excess Sb atom in non-crystalline Ru<sub>46</sub>W<sub>28</sub>N<sub>26</sub>, relaxed from the largest voids, site-averaged; RPBE on r²SCAN geometries (remark: the same calculation in r2SCAN missed its lab check; a learned potential made the glass; single hops understate the barrier to diffusion); lowest single-hop migration barrier 1.46 eV
excess Pt atom in non-crystalline Ru<sub>80</sub>P<sub>20</sub>, relaxed from the largest voids, site-averaged; PBEsol on r²SCAN geometries (remark: the same calculation in r2SCAN missed its lab check; a learned potential made the glass; single hops understate the barrier to diffusion); lowest single-hop migration barrier 1.31 eV
excess K atom in non-crystalline Ru<sub>70</sub>Ta<sub>30</sub>, relaxed from the largest voids, site-averaged; PBEsol on r²SCAN geometries (remark: the same calculation in r2SCAN missed its lab check; a learned potential made the glass; other atoms move most in some hops; single hops understate the barrier to diffusion); lowest single-hop migration barrier 1.89 eV
excess B atom in non-crystalline Ru<sub>37</sub>Ta<sub>37</sub>N<sub>26</sub>, relaxed from the largest voids, site-averaged; RPBE on r²SCAN geometries (remark: the same calculation in r2SCAN missed its lab check; a learned potential made the glass; some hops end in hardly any well; single hops understate the barrier to diffusion); lowest single-hop migration barrier 1.17 eV; saddle-point energy of the lowest-barrier hop relative to bulk B 1.35 eV